DFT results

formula, space group, functional, result
CuGa, Pnma, DFT-r2SCAN, field gradient Vzz (Cu) -2.04 ×10²¹ V/m²; field gradient's asymmetry (Cu) 0.80; quadrupole coupling size (Cu) 10.9 MHz; highest NQR line (Cu) 5.98 MHz; field gradient Vzz (Ga) -5.65 ×10²¹ V/m²; field gradient's asymmetry (Ga) 0.26
AgHf4Te8, F-43m, r2SCAN+rVV10, field gradient Vzz (Ag) 0.00 ×10²¹ V/m²; field gradient Vzz (Hf) 5.28 ×10²¹ V/m²; field gradient's asymmetry (Hf) 0.00; quadrupole coupling size (Hf) 430 MHz; highest NQR line (Hf) 92.2 MHz
Ag2Br4Cl, C2/m, r2SCAN+rVV10, field gradient Vzz (Cl) 17.3 ×10²¹ V/m²; field gradient's asymmetry (Cl) 0.09; quadrupole coupling size (Cl) 34.2 MHz; highest NQR line (Cl) 17.1 MHz
C8HF7N2, P32, r2SCAN+rVV10, field gradient Vzz (H) 2.58 ×10²¹ V/m²; field gradient's asymmetry (H) 0.22; quadrupole coupling size (H) 0.179 MHz; highest NQR line (H) 0.144 MHz
LiEu2H4, I4/mmm, DFT-r2SCAN, field gradient Vzz (Li) 0.08 ×10²¹ V/m²; field gradient's asymmetry (Li) 0.00; quadrupole coupling size (Li) 0.082 MHz; highest NQR line (Li) 0.041 MHz; field gradient Vzz (Eu) -1.61 ×10²¹ V/m²; field gradient's asymmetry (Eu) 0.00
Hf3Co4Si4, Immm, DFT-r2SCAN, field gradient Vzz (Co) -4.43 ×10²¹ V/m²; field gradient's asymmetry (Co) 0.43; quadrupole coupling size (Co) 45.0 MHz; highest NQR line (Co) 9.46 MHz
Sr4Nb2O9, P63/m, DFT-r2SCAN, field gradient Vzz (Nb) 8.38 ×10²¹ V/m²; field gradient's asymmetry (Nb) 0.00; quadrupole coupling size (Nb) 64.8 MHz; highest NQR line (Nb) 10.8 MHz
ordered Y3CSe0.5S1.5, C2/m, DFT-r2SCAN, field gradient Vzz (C) 0.26 ×10²¹ V/m²; field gradient's asymmetry (C) 0.93; field gradient Vzz (Se) 2.55 ×10²¹ V/m²; field gradient's asymmetry (Se) 0.35
CaRh4B4, P42/n, DFT-r2SCAN, field gradient Vzz (Ca) 3.25 ×10²¹ V/m²; field gradient's asymmetry (Ca) 0.00; quadrupole coupling size (Ca) 3.20 MHz; highest NQR line (Ca) 0.687 MHz; field gradient Vzz (Rh) 5.10 ×10²¹ V/m²; field gradient's asymmetry (Rh) 0.57
CaScAgAu, P4mm, DFT-r2SCAN, field gradient Vzz (Ca) -1.94 ×10²¹ V/m²; field gradient's asymmetry (Ca) 0.00; quadrupole coupling size (Ca) 1.91 MHz; highest NQR line (Ca) 0.410 MHz; field gradient Vzz (Sc) 1.04 ×10²¹ V/m²; field gradient's asymmetry (Sc) 0.00
YRuCuGe2, I-4m2, DFT-r2SCAN, field gradient Vzz (Y) -1.65 ×10²¹ V/m²; field gradient's asymmetry (Y) 0.02; field gradient Vzz (Ru) -5.11 ×10²¹ V/m²; field gradient's asymmetry (Ru) 0.02; quadrupole coupling size (Ru) 56.8 MHz; highest NQR line (Ru) 17.0 MHz
Pt3AgB, Imm2, DFT-r2SCAN, field gradient Vzz (Ag) 5.01 ×10²¹ V/m²; field gradient's asymmetry (Ag) 0.84; field gradient Vzz (B) -0.30 ×10²¹ V/m²; field gradient's asymmetry (B) 0.34; quadrupole coupling size (B) 0.295 MHz; highest NQR line (B) 0.150 MHz
ScNi2In, P63/mmc, DFT-r2SCAN, field gradient Vzz (Sc) 5.76 ×10²¹ V/m²; field gradient's asymmetry (Sc) 0.00; quadrupole coupling size (Sc) 30.6 MHz; highest NQR line (Sc) 6.57 MHz; field gradient Vzz (Ni) -1.09 ×10²¹ V/m²; field gradient's asymmetry (Ni) 0.00
Mn2Co, I4/mmm, DFT-r2SCAN, field gradient Vzz (Mn) -0.90 ×10²¹ V/m²; field gradient's asymmetry (Mn) 0.01; quadrupole coupling size (Mn) 7.21 MHz; highest NQR line (Mn) 2.16 MHz; field gradient Vzz (Co) 1.59 ×10²¹ V/m²; field gradient's asymmetry (Co) 0.00
Mo4Co3, P6/mmm, DFT-r2SCAN, field gradient Vzz (Co) -4.15 ×10²¹ V/m²; field gradient's asymmetry (Co) 0.78; quadrupole coupling size (Co) 42.2 MHz; highest NQR line (Co) 8.45 MHz
Rh5Zn2SnB2, P4/mbm, DFT-r2SCAN, field gradient Vzz (B) 0.38 ×10²¹ V/m²; field gradient's asymmetry (B) 0.55; quadrupole coupling size (B) 0.373 MHz; highest NQR line (B) 0.196 MHz
Zr2Rh, Pnma, DFT-r2SCAN, field gradient Vzz (Rh) 6.05 ×10²¹ V/m²; field gradient's asymmetry (Rh) 0.06
Rb3K2IO6, C2/m, DFT-r2SCAN, field gradient Vzz (K) 5.30 ×10²¹ V/m²; field gradient's asymmetry (K) 0.08; quadrupole coupling size (K) 7.73 MHz; highest NQR line (K) 3.87 MHz; field gradient Vzz (I) -0.37 ×10²¹ V/m²; field gradient's asymmetry (I) 0.56
Y3MnInS7, P63, DFT-r2SCAN, field gradient Vzz (Y) -5.72 ×10²¹ V/m²; field gradient's asymmetry (Y) 0.10; field gradient Vzz (Mn) -0.064 ×10²¹ V/m²; field gradient's asymmetry (Mn) 0.00; quadrupole coupling size (Mn) 0.511 MHz; highest NQR line (Mn) 0.153 MHz
La3AlVS7, P63, DFT-r2SCAN, field gradient Vzz (La) -10.6 ×10²¹ V/m²; field gradient's asymmetry (La) 0.87; quadrupole coupling size (La) 52.9 MHz; highest NQR line (La) 10.4 MHz; field gradient Vzz (Al) -0.31 ×10²¹ V/m²; field gradient's asymmetry (Al) 0.00
MgNiGe2, Cmcm, DFT-r2SCAN, field gradient Vzz (Mg) -1.62 ×10²¹ V/m²; field gradient's asymmetry (Mg) 0.89; quadrupole coupling size (Mg) 7.81 MHz; highest NQR line (Mg) 2.10 MHz; field gradient Vzz (Ni) -0.45 ×10²¹ V/m²; field gradient's asymmetry (Ni) 0.25
La2Ag3GaAl4, P-4m2, DFT-r2SCAN, field gradient Vzz (La) 6.35 ×10²¹ V/m²; field gradient's asymmetry (La) 0.69; quadrupole coupling size (La) 31.6 MHz; highest NQR line (La) 6.43 MHz; field gradient Vzz (Ga) -6.00 ×10²¹ V/m²; field gradient's asymmetry (Ga) 0.00
La2YSe4, Cmcm, r2SCAN+rVV10, field gradient Vzz (La) -3.34 ×10²¹ V/m²; field gradient's asymmetry (La) 0.53; quadrupole coupling size (La) 16.7 MHz; highest NQR line (La) 3.46 MHz; field gradient Vzz (Y) 7.92 ×10²¹ V/m²; field gradient's asymmetry (Y) 0.94
Sc4MgAg, P4/mmm, DFT-r2SCAN, field gradient Vzz (Mg) -0.28 ×10²¹ V/m²; field gradient's asymmetry (Mg) 0.00; quadrupole coupling size (Mg) 1.33 MHz; highest NQR line (Mg) 0.400 MHz; field gradient Vzz (Ag) -3.29 ×10²¹ V/m²; field gradient's asymmetry (Ag) 0.00
RaCeAgSe3, Cmcm, r2SCAN+rVV10, field gradient Vzz (Ag) -2.66 ×10²¹ V/m²; field gradient's asymmetry (Ag) 0.55; field gradient Vzz (Ra) -0.89 ×10²¹ V/m²; field gradient's asymmetry (Ra) 0.02
BaNiN3, C2/m, DFT-r2SCAN, field gradient Vzz (Ba) -6.69 ×10²¹ V/m²; field gradient's asymmetry (Ba) 0.19; quadrupole coupling size (Ba) 38.2 MHz; highest NQR line (Ba) 19.2 MHz; field gradient Vzz (Ni) 6.76 ×10²¹ V/m²; field gradient's asymmetry (Ni) 0.46
Ca3MgNi8, R3m, DFT-r2SCAN, field gradient Vzz (Mg) 0.03 ×10²¹ V/m²
La(SeO3)F, P21/c, DFT-r2SCAN, field gradient Vzz (F) 2.02 ×10²¹ V/m²; field gradient's asymmetry (F) 0.39
AgInO(SO4), C2/c, DFT-r2SCAN, field gradient Vzz (S) 0.41 ×10²¹ V/m²; field gradient's asymmetry (S) 0.84; quadrupole coupling size (S) 0.689 MHz; highest NQR line (S) 0.383 MHz
Fe5Ni4Cu, P-1, DFT-r2SCAN, field gradient Vzz (Cu) 1.14 ×10²¹ V/m²; field gradient's asymmetry (Cu) 0.20; quadrupole coupling size (Cu) 6.07 MHz; highest NQR line (Cu) 3.05 MHz
Li4NbO4, I4/m, DFT-r2SCAN, field gradient Vzz (Li) 0.17 ×10²¹ V/m²; field gradient's asymmetry (Li) 0.09; quadrupole coupling size (Li) 0.160 MHz; highest NQR line (Li) 0.080 MHz; field gradient Vzz (Nb) 43.3 ×10²¹ V/m²; field gradient's asymmetry (Nb) 0.00
MnPd4In3, P4/mmm, DFT-r2SCAN, field gradient Vzz (Mn) -0.12 ×10²¹ V/m²; field gradient's asymmetry (Mn) 0.00; quadrupole coupling size (Mn) 0.940 MHz; highest NQR line (Mn) 0.282 MHz; field gradient Vzz (Pd) -0.68 ×10²¹ V/m²; field gradient's asymmetry (Pd) 0.69